{"compound": "cubic yttria", "space_group": "Ia-3", "system": "calcium–hydrogen defect pair (Ca_Y–H_i), charge -1, spin 1/2, on the Y site with 6 O at a mean 2.28 Å, about C1 symmetry, nucleus: Y with 6 O at 2.24 to 2.33 Å and 1 H at 2.32 Å, 2.32 Å from the atom with the most spin", "method": "DD-PBE0 on HSE06 geometries", "remark": "this charge is never the stable one; the isotropic part lacks core polarization", "A_iso(⁸⁹Y) [MHz]": 9.75, "A_dip(⁸⁹Y) (A∥ = A_iso + 2A_dip) [MHz]": -0.36}